Computed values

- CH3CH2O adsorbed on Mo(110) precovered with 1.1 PhMe per nm², lateral cell area: 1.75 nm²: RPBE//rev-vdW-DF2 (remark: the same calculation in rev-vdW-DF2 missed its lab check on clean surfaces; the clean surface's cell may differ in width) change in adsorption energy from the clean surface (positive if weaker) 0.12 eV
- a-GaZnO (Ga:Zn = 1:5), Ga atom (neighbours O at 1.82, 1.87 and 1.89 Å; H at 1.61 Å; nearest metal Ga at 2.75 Å; 1.61 Å from the defect) at an O vacancy holding one H (charge +1; as H on metal; the missing O was bonded to 1 Ga and 3 Zn; nearest metals Ga at 1.8 Å, Zn at 2.1 Å, Zn at 2.6 Å, Zn at 2.8 Å and Ga at 3.2 Å): HSE06 on r²SCAN geometries (remark: such values missed their lab check; a learned potential made the glass) quadrupole coupling C_Q of ⁷¹Ga 18.6 MHz, field-gradient asymmetry η 0.21
- polar o-phase (Pca21) HfO2 (111) film with 6 layers of metal ions and vacuum on both sides, c-polarized, +P face with 1 extra OH⁻ and −P face with 1 extra H⁺, doped 2 Al for Hf with 1 O vacancy per 45 Å² cell, dopants at the +P surface: r²SCAN on r²SCAN+rVV10 geometries (remark: the same calculation in r2SCAN+rVV10 missed its lab check; includes a lasting rearrangement of the host; the doped film is only metastable with the dopants in the middle) segregation energy from the film's middle (negative if favorable) -0.958 eV per Al
- diamond-cubic Ge (space group Fd-3m), interstitial Mn, at the measured lattice, charge +1, spin 2, about C3v symmetry, nucleus: Ge with 4 Ge at 2.45 Å, 4.91 Å from the atom with the most spin: hybrid DFT (HSE06) (remark: the isotropic part lacks core polarization) isotropic ⁷³Ge hyperfine coupling a 3.83 MHz, axial ⁷³Ge hyperfine coupling b (A∥ = a + 2b) -0.11 MHz
- a-GaZnO (Ga:Zn = 1:2), Zn atom (bonded to 5 O; 3.81 Å from the defect) at an O vacancy holding two H (charge 0; as two H on metals; the missing O was bonded to 1 Ga and 3 Zn; nearest metals Ga at 1.7 Å, Zn at 2.2 Å, Zn at 2.4 Å, Zn at 2.5 Å and Zn at 3.3 Å): DFT (r2SCAN) (remark: not checked against measurements; a learned potential made the glass; includes a lasting rearrangement of the glass; with the core hole its sign may differ) initial-state Zn 1s binding-energy shift (relative to its element's mean in the defect-free film) -0.30 eV, initial-state Zn 1s binding-energy shift (relative to the same atom without the defect) 0.18 eV
- a-InGaO (In:Ga = 1:5), O atom (bonded to 2 In and 1 Ga; 3.89 Å from the defect) at interstitial H (charge +1; as a hydroxyl; nearest metals Ga at 2.4 Å, Ga at 2.5 Å, Ga at 2.6 Å, Ga at 2.8 Å and Ga at 3.1 Å): LAK on r²SCAN geometries (remark: such values missed their lab check; a learned potential made the glass; includes a lasting rearrangement of the glass) quadrupole coupling C_Q of ¹⁷O 4.75 MHz
- ordered Mg₀.₅Zn₀.₅O (space group Pmc2₁), substitutional K on the Zn site, ordered compound, μi set to the pure elements: rev-vdW-DF2 with HSE06 band edges (remark: not converged with the cell's size; not checked against measurements) formation energy with Fermi level in mid gap 2.72 eV, most stable charge with Fermi level in mid gap -1 e
- zinc blende InP, P-on-In antisite defect neighboring a Mg substitutional on In (P_In–Mg_In), charge 0, C1 symmetry, atom: the defect's Mg, with 4 P as neighbours: DFT (r2SCAN) (remark: further local modes may be missing) single-atom (Einstein) wavenumber (stiffest axis, with all other atoms held) 286 cm-1, single-atom (Einstein) wavenumber (middle axis, with all other atoms held) 267 cm-1, single-atom (Einstein) wavenumber (softest axis, with all other atoms held) 240 cm-1
- In2O3 (Ia-3) with I on 1.04% of the O sites (4.8×10²⁰ cm⁻³), periodic array of neutral dopants, at the undoped r2SCAN lattice, no spin-orbit coupling: LAK on r²SCAN geometries (remark: not checked against measurements) number of free electrons per dopant 1
- a-InZnO (In:Zn = 1:5), O atom (bonded to 1 In and 3 Zn; 3.15 Å from the defect) at an O vacancy with one H 2.6 Å away (charge +1; as H on metal; the missing O was bonded to 1 In and 3 Zn; the metals nearest to the vacant site are Zn at 2.4 Å, Zn at 2.6 Å, Zn at 2.7 Å, In at 2.9 Å and Zn at 3.1 Å): HSE06 on r²SCAN geometries (remark: such values missed their lab check; a learned potential made the glass; includes a lasting rearrangement of the glass) quadrupole coupling C_Q of ¹⁷O -2.15 MHz
- Ga_Al near the Al2O3/Al0.25Ga0.75N(0001) interface, interface 2 between Al0.25Ga0.75N (N face, (000-1)) and amorphous Al2O3, 1.2 Å into the Al2O3, mixed site with 1 N and 4 O neighbours: hybrid DFT (HSE06) (remark: one site in one model; this method missed its lab check; includes rebonding) vertical level above valence band of Al0.25Ga0.75N (charge +1 to 0) 1.71 eV, relaxation energy after the vertical transition (charge +1 to 0) 1.43 eV, mass-weighted displacement ΔQ between the charge states (+1/0) 4.8 amu^½ Å
- solution-phase equilibrium C5H7O2⁻ + [VO(H2O)5]²⁺ ⇌ [VO(C5H7O2)(H2O)3]⁺ + 2 H2O (solvent: water), ligand, in any protonation state: acetylacetonate: PBE0-D3(BJ)/SMD//B3LYP-D4 with no outer waters (remark: the same calculation in ωB97M-V/SMD missed its lab check; the method's mean absolute error on like measurements is 10.0 log units) log10 of the binding constant at 25 °C 23.8
- clean Cu(100) surface, C atom (in C2H6N; bonded to 3 H and N; one of 2 alike) of the adsorbed product of the step Ti(NMe2)4 → Ti(NMe2)3* + NMe2*, at a coverage of 0.99/nm²: RPBE ΔSCF on r²SCAN+rVV10 geometries (remark: its lab check passed, but had no case like this; the product may have lower forms) core-level C 1s binding energy (from the Fermi level, calibrated to one measured line) 285.23 eV
- Ni2Al3 growth by thermal ALD on the aluminum-terminated (10-11) surface of Ni2Al3 with Ni(C3H5)(C5H5) as the first precursor and AlH(CH3)2 as the second, doses: 10 Pa for 2 s then 100 Pa for 10 s, with 5 s purges: a mean-field microkinetic model on r²SCAN+rVV10//rev-vdW-DF2 (worse than guessing on published processes) (remark: this model missed its lab check; growth from the precursor alone may be false; the model has no sink for the precursor's carbon, so any that stays limits growth; the cycles deposit an excess of the co-reactant's metal, with solid C favoured; the co-reactant alone keeps depositing its own metal; not yet steady) net Al growth per cycle (300 °C) 19000 atoms/nm², net Ni growth per cycle (300 °C) 0.00 atoms/nm²
- gaseous BMe(OH2), name: aqua(methyl)boron: G0W0@ωB97X-D3(BJ)//ωB97X-D3(BJ) binding energy of occupied level 1 (counted from the highest, with levels of like energy grouped) 9.4 eV, binding energy of occupied level 2 (counted from the highest, with levels of like energy grouped) 11.3 eV, binding energy of occupied level 3 (counted from the highest, with levels of like energy grouped) 13.5 eV, binding energy of occupied level 4 (counted from the highest, with levels of like energy grouped) 15.7 eV, binding energy of occupied level 5 (counted from the highest, with levels of like energy grouped) 15.9 eV, binding energy of occupied level 6 (counted from the highest, with levels of like energy grouped) 17.4 eV
- non-crystalline La2Si2O7, reaction Si-O + NH3 → Si-NH2 + H-O of one molecule with one Si-O bond, attack at Si with 4 O nearest neighbors, breaking a typical 1.71 Å bond to O, which has 2 Si and 1 La neighbors and bond angles of 88° and 127° with that bond: PBE0-D3(BJ) on r²SCAN+rVV10 geometries (remark: the same calculation in r2SCAN+rVV10 missed its lab check on reaction energies; a learned potential made the glass; other bonds change too; the search is unsure in glasses with a metal; includes a lasting rearrangement of the glass) reaction energy (from the free gas and the empty glass, negative if favourable) 1.35 eV
- HfO2 with an interfacial layer of SiO2 on Si0.75Ge0.25(001) strained to match silicon, Si atom (bonded to 1 S at 2.11 Å, 2 Ge at 2.34 Å and 1 Si at 2.42 Å; bonded to the added S; 0.9 Å into the Si0.75Ge0.25 from the Si0.75Ge0.25/SiO2 interface at the channel's lower face) at a Si dangling bond (backed by two Ge and one Si) with added S (charge -1; 0.2 Å into the Si0.75Ge0.25 from the Si0.75Ge0.25/SiO2 interface at the channel's lower face) in a stack: r²SCAN ΔSCF on HSE06 geometries (remark: atoms' shifts narrowly missed their lab check; one small model of the interface; the alloy is an ordered stand-in; the frozen core made Si's shifts 12% too large in test molecules) core-level Si 2p binding-energy shift (relative to the mean line inside the Si0.75Ge0.25 without the defect) 0.33 eV
- protolytic elimination of CH3CHCH2 from Ni(CH2CHCH2)2 + CH3CH2OH to form Ni(CH2CHCH2)(CH3CH2O) in the gas phase: CCSD(T)//ωB97X-D3(BJ) (remark: the same calculation in ωB97M-V missed its lab check on transition metals' reaction enthalpies; a large T1 diagnostic) reaction enthalpy at 298 K 55.1 kJ/mol
- solute Pd at the Mo(110)/bcc-Ta(110) CSL heterointerface, 0.63 nm² of interface per solute atom, supercell with 9:8 surface cells, rotation angle 19.5°, in-plane strains in Ta of 1.1% and 1.1%: RPBE (remark: the same calculation in r2SCAN missed its lab check; an idealized interface, with no sites tried inside the Ta; an atom of the conductor has entered the other material) Rice-Wang change in the work of separation per solute atom (negative if embrittling) (solute on the Mo fracture surface) -1.36 eV
- MoOF4(g) + (CH3)3CNH2(g) → MoO((CH3)3CNH)F3(g) + HF(g): transition-state theory with Eckart tunneling on ωB97M-V//ωB97X-D3(BJ) (remark: this method missed its lab check on rates) log10 of the rate constant in cm³ molecule⁻¹ s⁻¹ (100 °C, high-pressure limit) -18.5, log10 of the rate constant in cm³ molecule⁻¹ s⁻¹ (200 °C, high-pressure limit) -17.8, log10 of the rate constant in cm³ molecule⁻¹ s⁻¹ (300 °C, high-pressure limit) -17.3, log10 of the rate constant in cm³ molecule⁻¹ s⁻¹ (400 °C, high-pressure limit) -16.9
- oxygen vacancy near the interface of nitridation-treated SiO2 on the polar surfaces of 4H-SiC, 2.3 Å into the amorphous SiO2 from interface 1, the Si face, (0001), of 4H-SiC against nitrided SiO2, total charge 0, reaction: among the atoms of Si-Si + HF, a step that breaks Si-Si and F-H and forms Si-H, Si-H and Si-F: RPBE (remark: one path at one site in one model; not checked against measurements) energy of the initial state relative to the neutral site alone and HF in the gas 0.75 eV, energy of the final state relative to the neutral site alone and HF in the gas 1.23 eV
- zinc blende InAs, vanadium substitutional on In, charge state 0, 2 unpaired spins: PBEsol (partly with r²SCAN force constants) + T-matrix (remark: not checked against measurements; leaves out scattering by the defect's spin or reorientation; the host's gap nearly or wholly closes in this functional) lowest resonant phonon-scattering frequency (sharp or broad, from the scattering phase shifts) 1.8 THz
- dissociation of adsorbed HCHO into adsorbed CH2 and O on the Ir(111) surface precovered with 1.9 MeCp ligands per nm², lateral cell area: 1.61 nm²: harmonic transition-state theory on RPBE//rev-vdW-DF2 (remark: any barrier to entering the layer is left out) log10 of the reaction probability per collision from the gas (300 °C, if the layer doesn't block it) -13.0
- the aqueous cleavage of the Si-Cl bond of Si(SiH3)3-Cl (a cluster model of silicon after a halogen's etch) by water, 4 further explicit waters, in pure water, associative path: LC-ωPBE-D3(BJ)/SMD//B3LYP-D4 (remark: this method missed its lab check) Gibbs energy of the reactant complex relative to the separated reactants (25 °C) 27.2 kJ/mol, Gibbs energy of the first transition state relative to the separated reactants (Si-O forms, 25 °C) 31.6 kJ/mol, Gibbs energy of the intermediate relative to the separated reactants (adduct, 25 °C) 26.1 kJ/mol, Gibbs energy of the second transition state relative to the separated reactants (Si-Cl breaks and H transfer, 25 °C) 24.3 kJ/mol, Gibbs energy of the product complex relative to the separated reactants (25 °C) 10.6 kJ/mol
- amorphous In-Zn oxide (In:Zn = 5:1), O atom (neighbours In at 2.18 Å (which has 6 O), In at 2.23 Å (5 O), In at 2.28 Å (6 O), In at 2.29 Å (6 O)), defect-free, quenched sample 5, 1 eV broadening, energy scale calibrated to ZnO's measured peak: LAK with a full core hole on r²SCAN geometries (remark: such values missed their lab check; a learned potential made the glass) onset of the O K-edge absorption (where the cross-section reaches 0.25 Mb) 531.36 eV, centroid of the O K-edge absorption (over 528 to 548 eV) 537.97 eV, peak energy of the O K-edge absorption (1st of 3 peaks) 533.8 eV, peak energy of the O K-edge absorption (2nd of 3 peaks) 537.3 eV, peak energy of the O K-edge absorption (3rd of 3 peaks) 544.7 eV
- gaseous Se(SiH3), name: (silyl)selenium: binary-encounter-Bethe (BEB) theory on G0W0 levels//ωB97X-D3(BJ) (remark: not checked against measurements) electron-impact ionization rate coefficient (Maxwellian electrons, kT = 2 eV) 3.8e-16 m³/s, electron-impact ionization rate coefficient (Maxwellian electrons, kT = 3 eV) 2.9e-15 m³/s, electron-impact ionization rate coefficient (Maxwellian electrons, kT = 5 eV) 1.7e-14 m³/s, electron-impact ionization rate coefficient (Maxwellian electrons, kT = 10 eV) 7.8e-14 m³/s
- aqueous cleavage of the Si-Si bond of SiF3-SiH2BH3⁻ (a cluster model of boron-doped silicon) by F⁻, associative attack at 1 molar etchant, with 3 more water molecules included explicitly: ωB97M-V/C-PCM//B3LYP-D4 (remark: this method missed its lab check; continuum solvation is poor at so high a charge) Gibbs energy of the reactant complex relative to the separated reactants (25 °C) 45.2 kJ/mol, Gibbs energy of the intermediate relative to the separated reactants (adduct, 25 °C) 15.0 kJ/mol, Gibbs energy of the second transition state relative to the separated reactants (Si-O forms, Si-Si breaks and H transfer, 25 °C) 129.5 kJ/mol, Gibbs energy of the product complex relative to the separated reactants (25 °C) -111.4 kJ/mol
- amorphous In-Ga oxide (In:Ga = 2:1), O atom (bonded to 3 In and 1 Ga; 3.28 Å from the defect) at interstitial H (charge -1; as a hydroxyl; nearest metals In at 2.1 Å, In at 2.4 Å, In at 2.4 Å, In at 2.7 Å and In at 2.8 Å): HSE06 on r²SCAN geometries (remark: such values missed their lab check; a learned potential made the glass; the structure isn't a minimum in HSE06; it may ionize in a larger cell; metals trap two of the electrons, and in HSE06 such forms are almost never as stable as charge +1) quadrupole coupling C_Q of ¹⁷O -1.97 MHz
- LaF3(0001) slab, ligand transfer F* + SiHCl(CH3)2 → H* + SiFCl(CH3)2, which hands H to a top La atom (originally bonded to 9 F), A = 1.33 nm² per surface cell: ωB97M-V//r²SCAN+rVV10 (remark: not checked against measurements; a ligand lies under the surface in that form) reaction energy (from the separated reactants to the separated products, in the surface's lowest form found) 0.86 eV
- hydroxylated rutile SnO2(110), with 4.7 terminal OH and 4.7 bridging OH per nm², reaction O-Sn(OMe)3* + H2O → O-Sn(OH)(OMe)2* + MeOH (co-reactant's ligand exchange; following O-H* + Sn(OMe)4 → O-Sn(OMe)3* + MeOH; the grafted Sn is bonded to one O and one OH of the surface), lateral cell size 1.29 nm²: r²SCAN+rVV10 (remark: this method missed its lab check on barriers; a barrierless path may exist; a lower path may exist; sensitive to the slab's thickness; the starting surface has a lower form) activation barrier (from the adsorbed state) 0.36 eV, transition-state energy (relative to the separated reactants) -0.42 eV, reverse barrier (from the adsorbed products) 0.13 eV, overall barrier (largest rise from any state to a later one, desorption included) 0.85 eV
- HBr* + O* → OH* + Br* step on the mixed Mo/Si-terminated tetragonal MoSi2 (110) surface: RPBE//rev-vdW-DF2 activation barrier from the separately adsorbed reactants 0.24 eV
- a free-standing (101) film of 6 cation layers cut from anatase (I41/amd) TiO2, 2×1 cell, bare, doped with 1 Al for Ti and 1 interstitial H per 39 Å² cell, dopants in the second cation layer: r²SCAN+rVV10 (remark: this method missed its lab check) segregation energy from the film's middle (negative if favorable) -0.090 eV per Al